Calculated properties

Calculations on ordered Zr₀.₅Hf₀.₅O₂ (space group P4/mmm) with SevenNet-0 (machine-learned potential) yield a formation energy of -3.4 eV per atom.
Calculations on MoMnN (space group I-4m2) with r²SCAN (remark: doubtful: it includes the strain energy of another functional's geometry) yield a formation energy of -0.4 eV per atom.
With PBE, we obtain for Pb₂TiMnO₆ (space group P4/mmm) a formation energy of -1.8 eV per atom.
With PET-OMat-S (machine-learned potential), we obtain for HgB2CGe (space group Pmn21) a formation energy of 0.5 eV per atom.
With PBEsol, we obtain for Ir₂Cu (space group Fm-3m) a formation energy of 0.9 eV per atom.
Calculations on ordered Hg₀.₅Zn₀.₅Te (space group P6₃mc) with r2SCAN+rVV10 (remark: doubtful: it includes the strain energy of another functional's geometry) yield a formation energy of -0.3 eV per atom.
Calculations on Ga₇N₆As (space group R3m) with PET-OMAD-S (machine-learned potential) yield a formation energy of -0.4 eV per atom.
Calculations on Ru₂Rh₃CoAl₆ (space group Pmmm) with MACE-MPA-0 (machine-learned potential) yield a formation energy of -0.9 eV per atom.
With PET-MAD-S 1.6 (machine-learned potential), we obtain for Ag6SnBi (space group Pmm2) a formation energy of 0.1 eV per atom.
Calculations on Ba₂HgTeO₆ (space group Fm-3m) with rSCAN (remark: doubtful: it includes the strain energy of another functional's geometry) yield a formation energy of -2.0 eV per atom.
With PBE, we obtain for Co3Ni2Ru (space group P-3m1) a formation energy of 0.1 eV per atom.
With PBEsol, we obtain for AuHgSn₈ (space group C222) (remark: doubtful: it includes the strain energy of another functional's geometry) a formation energy of 0.0 eV per atom.
With PBE+U, we obtain for KGdPdO₃ (space group C2/m) a formation energy of -2.3 eV per atom.
Calculations on Al₅Co₂MnPtCu (space group Pm) with PET-OMat-S (machine-learned potential) yield a formation energy of -0.5 eV per atom.
Calculations on MnGa (space group Pm-3m) with PBEsol yield a formation energy of -0.1 eV per atom.
With MS2, we obtain for NiAg (space group R-3m) (remark: doubtful: it includes the strain energy of another functional's geometry) a formation energy of 0.3 eV per atom.